Calculations on Bi4PbS7 (Cm, No. 8) with DFT (r2SCAN) yield an electronic contribution to the dielectric constant from r2SCAN of 12.57.

Calculations on InO3Sb (R-3, No. 148) with DFT (r2SCAN) yield an electronic contribution to the dielectric constant from r2SCAN of 5.74.

With DFT (r2SCAN), we obtain for TlPaO3 (Pm-3m) an electronic contribution to the dielectric constant from r2SCAN of 5.54.

With DFT (r2SCAN), we obtain for rhombohedral lanthanum tungsten nitride an electronic contribution to the dielectric constant from r2SCAN of 11.62.

Calculations on trirutile-type magnesium tantalate with DFT (r2SCAN) yield an electronic contribution to the dielectric constant from r2SCAN of 4.68.

Calculations on BrCl3Pb2 (C2/m, No. 12) with DFT (r2SCAN) yield an electronic contribution to the dielectric constant from r2SCAN of 3.95.

With DFT (r2SCAN), we obtain for Cd3MgTe4 (P-43m, No. 215) an electronic contribution to the dielectric constant from r2SCAN of 6.69.

With DFT (r2SCAN), we obtain for As2Mg4O9 (P21/c, No. 14) an electronic contribution to the dielectric constant from r2SCAN of 2.83.

With DFT (r2SCAN), we obtain for As2MoO7 (P21/c, No. 14) an electronic contribution to the dielectric constant from r2SCAN of 3.53.

Calculations on Mg2HgS3 (Fdd2) with DFT (r2SCAN) yield an electronic contribution to the dielectric constant from r2SCAN of 4.85.

With DFT (r2SCAN), we obtain for K2Se4Zn3 (Ibam, No. 72) an electronic contribution to the dielectric constant from r2SCAN of 4.78.

Calculations on AlGe2LaO7 (P21/c, No. 14) with DFT (r2SCAN) yield an electronic contribution to the dielectric constant from r2SCAN of 3.45.

With DFT (r2SCAN), we obtain for seleninyl fluoride (Pca21, No. 29) an electronic contribution to the dielectric constant from r2SCAN of 2.61.

Calculations on Ag2Ga2Se3Te (C2, No. 5) with DFT (r2SCAN) yield an electronic contribution to the dielectric constant from r2SCAN of 8.30.

With DFT (r2SCAN), we obtain for Ca2MgSi2O7 (P-421m) an electronic contribution to the dielectric constant from r2SCAN of 2.75.

With DFT (r2SCAN), we obtain for AlF3 (Cmcm) an electronic contribution to the dielectric constant from r2SCAN of 1.80.

Calculations on Cd4S5Zn (P63mc, No. 186) with DFT (r2SCAN) yield an electronic contribution to the dielectric constant from r2SCAN of 5.43.

With DFT (r2SCAN), we obtain for CuS3ScSr (Cmcm, No. 63) an electronic contribution to the dielectric constant from r2SCAN of 6.82.

With DFT (r2SCAN), we obtain for F2O5S2 (P-421c, No. 114) an electronic contribution to the dielectric constant from r2SCAN of 2.11.

Calculations on sulvanite copper tantalum sulfide with DFT (r2SCAN) yield an electronic contribution to the dielectric constant from r2SCAN of 5.53.

With DFT (r2SCAN), we obtain for Na7Al2Sb5 (P21/m) an electronic contribution to the dielectric constant from r2SCAN of 9.34.

With DFT (r2SCAN), we obtain for Cu2In2STe3 (C2, No. 5) an electronic contribution to the dielectric constant from r2SCAN of 11.34.

Calculations on Cs2Se3Sn (C2/m, No. 12) with DFT (r2SCAN) yield an electronic contribution to the dielectric constant from r2SCAN of 4.01.

With DFT (r2SCAN), we obtain for GeSb4Se7 (P-3m1, No. 164) an electronic contribution to the dielectric constant from r2SCAN of 24.36.